Simulation summary

Task: estimate the PET-OMat-S (machine-learned potential) result for a two-dimensional (2D) nanosheet of V2SnPtS4Se4 (remark: doubtful: the cell and its end members may not have kept one structure).
Answer: energy of mixing from VSnS2Se2 and VPtS2Se2 as such sheets 6.636 meV/atom